Calculations on C4H16ClI5N8S4 (space group P21/c, No. 14) with r²SCAN+rVV10 yield a calculated least direct gap with spin-orbit coupling of 2.00 eV.
Calculations on K2TaTe4Tl (space group I-4, No. 82) with r²SCAN+rVV10 yield a calculated least direct gap with spin-orbit coupling of 1.31 eV.
Calculations on Na2HgGeS4 (space group I-4) with r²SCAN+rVV10 yield a calculated least direct gap with spin-orbit coupling of 2.32 eV.
Calculations on NpO8Tl2Y (space group Cmmm, No. 65) with DFT (r2SCAN) yield a calculated least direct gap with spin-orbit coupling of 0.61 eV.
Calculations on C12H12CdI2N2 (space group C2/c, No. 15) with r²SCAN+rVV10 yield a calculated least direct gap with spin-orbit coupling of 2.40 eV.
Calculations on Al2BaBi2O7 (space group R32, No. 155) with DFT (r2SCAN) yield a calculated least direct gap with spin-orbit coupling of 3.78 eV.
Calculations on Ba2H5Ir (space group I4mm, No. 107) with DFT (r2SCAN) yield a calculated least direct gap with spin-orbit coupling of 0.45 eV.
Calculations on thallium mononitrate-II with DFT (r2SCAN) yield a calculated least direct gap with spin-orbit coupling of 3.41 eV.